## amorphous In-Ga-Zn-O (In:Ga:Zn = 1:3:6), Zn atom (bonded to 4 O at 1.92 to 2.05 Å), defect-free, quenched sample 8
HSE06 on r2SCAN geometries results
remark: such values missed their lab check; a learned potential made the glass
C_Q(⁶⁷Zn): 17.6 MHz